First-principles data

β-Si3N4 [P63/m], C on N's site next to P on Si's site, charge 0, C1 symmetry by RPBE at r2SCAN's lattice → C–P bond length at the defect 1.664 Å